r²SCAN+rVV10 with HSE06 band edges gives the B1 CdO(100)/cubic SrTiO3(100) interface a valence offset (film less substrate) of 0.00 eV and a conduction offset (film less substrate) of -2.46 eV.

r²SCAN+rVV10 with HSE06 band edges gives the cubic InAs(110)/B1 MgO(100) interface a valence offset (film less substrate) of 1.42 eV and a conduction offset (film less substrate) of -4.99 eV.